Simulation summary

HfTaC2 (space group P2/m)
functional: DFT (PBE)
shortest Hf–X distance (X in the first shell): 2.284 Å
maximum first-shell Hf–neighbour separation r_max: 2.314 Å